Simulation summary

beta-Ga2O3, complex of Ga-site Ca and Ga-site Li, charge -2, spin 1/2, on the Ga site with 4 O at a mean 1.84 Å and the Ga site with 6 O at a mean 2.00 Å, about C1 symmetry, nucleus: Ca with 6 O at 2.15 to 2.36 Å, part of the defect, 2.28 Å from the atom with the most spin by PBEsol on HSE06 geometries -> calcium-43 NQCC -3.41 MHz, local spin population from Voronoi analysis -0.001 electrons
alpha-Al2O3, Al-site Ca, charge +2, spin 3/2, about C3 symmetry, nucleus: Ca with 6 O at 2.16 to 2.27 Å, part of the defect, 4.12 Å from the atom with the most spin by HSE (remark: the ground state is unsure) -> calcium-43 NQCC -1.38 MHz, asymmetry of the EFG tensor 0.00, local spin population from Voronoi analysis 0.041 electrons, net s-electron spin within the atom's projector augmented-wave sphere 0.010 electrons, p contribution to the site's PAW-sphere spin magnetisation 0.016 electrons, d contribution to the site's PAW-sphere spin magnetisation 0.020 electrons